DFT results

1. AlBP2 in P3m1, +2% uniaxial strain along [11-20], other dimensions held: r2SCAN mean distance to the nearest neighbour 2.092 Å, shortest distance from Al to its first shell of neighbours 2.269 Å, longest distance from Al to its first shell of neighbours 2.381 Å
2. Li2LuBiTe4 in P2/m: PET-OMAD-S (machine-learned potential) volume 28 Å³/atom